Calculated properties

compound & space group & case & functional & remark & result \\
\hline
(110)-oriented bcc tungsten surface & - & - & r²SCAN & - & adsorption energy of O by r2SCAN -1.86 eV \\
AcTeF & P6$_{3}$/mmc, #194 & - & r²SCAN & - & density 7.77 g/cm³; energy above competing phases -21 meV/atom; cohesive energy 5.37 eV/atom \\
Fe8Ga & P-3m1 & - & r²SCAN & - & density 8.04 g/cm³; energy above competing phases 2 meV/atom; cohesive energy 4.52 eV/atom; states at Fermi level 0.43 per eV per atom \\
SnIrFe & F$\bar{4}$3m, #216 & - & r²SCAN & - & formation energy -0.12 eV/atom \\
HfPdF$_{8}$ & C2/c, #15 & - & r²SCAN+rVV10 & - & bulk modulus 42 GPa \\
Y$_{4}$SiTe$_{4}$ & I4/m, #87 & element: Si, hole: whole & r²SCAN, with a whole hole & may be 1 to 2 eV off in a magnet with no gap & first inflection of the Si K edge with a whole hole 1837.6 eV; first peak of the Si K edge with a whole hole 1840.4 eV; tallest peak of the Si K edge with a whole hole 1845.3 eV \\
Ge$_{7}$As$_{6}$ & C2/m, #12 & Ge-site In & r²SCAN, against HSE06's band edges & - & In's acceptor level above the valence-band top 0.39 eV; defect's deepest level, from the nearer band edge 0.39 eV \\
SrMg2Al2N4 & P4/m & (120) surface, another cut & r²SCAN & may be polar & surface energy 1.63 J/m2 \\
Zn24Se6S17 & Pm & neutral Zn vacancy & r²SCAN & - & change of the net moment by a vacancy 0.00 μB \\
magnesium sulfide (MgS) & P4/m, #83 & (110) facet & r²SCAN & - & surface energy 0.77 J/m2 \\
Cu3As & I-43d & (110) surface & the study of adsorption in HSE06+D4 (starting from r²SCAN's structures) & - & adsorption energy of S by HSE06+D4 -0.65 eV \\
HfIn$_{2}$MgSe$_{4}$ & P2/m, #10 & - & r²SCAN+rVV10 & - & net magnetic moment 0.00 μB/atom \\
Al$_{4}$BaO$_{7}$ & Pmn2$_{1}$, #31 & - & HSE & - & complexity factor of the electrons in HSE06 1; electron mass in HSE06, in the lightest direction 0.42 mₑ; electron mass in HSE06, in the heaviest direction 0.43 mₑ; least vertical distance from the electrons' band to the next, near its edge, in HSE06 1.09 eV; assured complexity factor of the electrons in HSE06 1; assured density-of-states mass of the electrons in HSE06 0.41 mₑ \\
Sn$_{15}$ThPbBa$_{15}$O$_{48}$ & P1, #1 & - & B3LYP & - & formation energy -2.29 eV/atom \\
Al$_{6}$Ca$_{2}$O$_{11}$ & Pnnm, #58 & - & r²SCAN & - & bulk modulus 109 GPa \\
GaSc$_{2}$SiSe$_{4}$ & P$\bar{3}$m1, #164 & - & HSE & - & net magnetic moment 0.00 μB/atom \\